Simulation summary

B2 InY (space group Pm-3m) by rSCAN => calculated band gap 0.00 eV
rhombohedral HgSnS2 (space group R3m) by AM05 (remark: doubtful) => conduction-band effective mass 0.90 mₑ